r2SCAN run on Hf₃Ru₄Ga (space group Pmmm) finished: free-carrier plasma energy without interband screening = 4.20 eV, lowest principal unscreened plasma frequency = 3.50 eV, lowest plasmon excitation energy = 16.23 eV, solar absorptance αs (opaque) = 50 %, daylight transmittance of a 10 nm film = 24 %, energy width ΔE of the hyperbolic window = 0.00 eV
r2SCAN run on CrCo₃ (space group Pmmn) finished: free-carrier plasma energy without interband screening = 4.20 eV, lowest principal unscreened plasma frequency = 3.66 eV, lowest plasmon excitation energy = 12.33 eV, −ε1/ε2 at 633 nm = 0.09, solar absorptance αs (opaque) = 34 %, daylight transmittance of a 10 nm film = 11 %
r2SCAN run on La₄Sn₅Ge₂ (space group P2/m) finished: free-carrier plasma energy without interband screening = 3.18 eV, lowest principal unscreened plasma frequency = 2.59 eV, lowest plasmon excitation energy = 12.98 eV, −ε1/ε2 at 633 nm = 0.14, solar absorptance αs (opaque) = 41 %, daylight transmittance of a 10 nm film = 26 %
r2SCAN+rVV10 run on CaBi2Cu2O4Te2 (space group I4/mmm) finished: free-carrier plasma energy without interband screening = 2.85 eV, lowest principal unscreened plasma frequency = 1.21 eV, lowest plasmon excitation energy = 1.80 eV, width of the transparent window on the high-energy side of the plasmon = 0.00 eV, solar absorptance αs (opaque) = 66 %, daylight transmittance of a 10 nm film = 89 %
r2SCAN run on SrNi₂Zn₂ (space group Fddd) finished: free-carrier plasma energy without interband screening = 3.02 eV, lowest principal unscreened plasma frequency = 2.85 eV, lowest plasmon excitation energy = 11.16 eV, −ε1/ε2 at 633 nm = 0.35, solar absorptance αs (opaque) = 39 %, daylight transmittance of a 10 nm film = 30 %
r2SCAN run on Sr2PdAl7 (space group P-4m2) finished: free-carrier plasma energy without interband screening = 4.38 eV, lowest principal unscreened plasma frequency = 2.91 eV, lowest plasmon excitation energy = 12.87 eV, −ε1/ε2 at 633 nm = 0.02, solar absorptance αs (opaque) = 40 %, daylight transmittance of a 10 nm film = 18 %
r2SCAN run on ZrAg2Zn (space group P4mm) finished: free-carrier plasma energy without interband screening = 4.74 eV, lowest principal unscreened plasma frequency = 3.78 eV, lowest plasmon excitation energy = 11.95 eV, −ε1/ε2 at 633 nm = 0.57, solar absorptance αs (opaque) = 37 %, daylight transmittance of a 10 nm film = 33 %
r2SCAN run on ScMgNiPt (space group F-43m) finished: free-carrier plasma energy without interband screening = 6.28 eV, lowest plasmon excitation energy = 13.40 eV, −ε1/ε2 at 633 nm = 0.67, solar absorptance αs (opaque) = 33 %, daylight transmittance of a 10 nm film = 45 %, absorptive part ε2 of the interband dielectric function averaged from 800 to 2500 nm = 21
r2SCAN run on Nb₅Sb₄ (space group I4/m) finished: free-carrier plasma energy without interband screening = 2.72 eV, lowest principal unscreened plasma frequency = 2.59 eV, lowest plasmon excitation energy = 18.82 eV, solar absorptance αs (opaque) = 47 %, daylight transmittance of a 10 nm film = 25 %, energy width ΔE of the hyperbolic window = 0.00 eV
r2SCAN run on Mg4IrPtSn2 (space group P-6m2) finished: free-carrier plasma energy without interband screening = 4.48 eV, lowest principal unscreened plasma frequency = 1.05 eV, lowest plasmon excitation energy = 14.36 eV, solar absorptance αs (opaque) = 48 %, daylight transmittance of a 10 nm film = 32 %, energy width ΔE of the hyperbolic window = 0.49 eV
r2SCAN run on In₃(BF₄)₂ (space group R-3m) finished: free-carrier plasma energy without interband screening = 2.20 eV, lowest principal unscreened plasma frequency = 0.01 eV, lowest plasmon excitation energy = 0.85 eV, interband transition threshold = 0.88 eV, width of the transparent window on the high-energy side of the plasmon = 0.03 eV, solar absorptance αs (opaque) = 76 %
r2SCAN run on MnFe₂Co (space group I4/mmm) finished: free-carrier plasma energy without interband screening = 4.76 eV, lowest principal unscreened plasma frequency = 4.49 eV, lowest plasmon excitation energy = 11.20 eV, solar absorptance αs (opaque) = 41 %, daylight transmittance of a 10 nm film = 14 %, energy width ΔE of the hyperbolic window = 0.00 eV
r2SCAN run on Ba₂In₆Sn₃ (space group P-62m) finished: free-carrier plasma energy without interband screening = 3.51 eV, lowest principal unscreened plasma frequency = 3.42 eV, lowest plasmon excitation energy = 10.70 eV, −ε1/ε2 at 633 nm = 0.23, solar absorptance αs (opaque) = 34 %, daylight transmittance of a 10 nm film = 17 %
r2SCAN run on Ni₅Sb₂ (space group C2/m) finished: free-carrier plasma energy without interband screening = 4.29 eV, lowest principal unscreened plasma frequency = 3.84 eV, −ε1/ε2 at 633 nm = 0.32, solar absorptance αs (opaque) = 41 %, daylight transmittance of a 10 nm film = 37 %, absorptive part ε2 of the interband dielectric function averaged from 800 to 2500 nm = 29
r2SCAN run on Co4Pd3 (space group I4/mmm) finished: free-carrier plasma energy without interband screening = 6.47 eV, lowest principal unscreened plasma frequency = 5.58 eV, −ε1/ε2 at 633 nm = 0.97, solar absorptance αs (opaque) = 26 %, daylight transmittance of a 10 nm film = 22 %, energy width ΔE of the hyperbolic window = 0.00 eV
r2SCAN run on Ba₂Ag₃In₄Ga (space group P-4m2) finished: free-carrier plasma energy without interband screening = 4.47 eV, lowest principal unscreened plasma frequency = 3.14 eV, lowest plasmon excitation energy = 10.12 eV, −ε1/ε2 at 633 nm = 0.89, solar absorptance αs (opaque) = 35 %, daylight transmittance of a 10 nm film = 38 %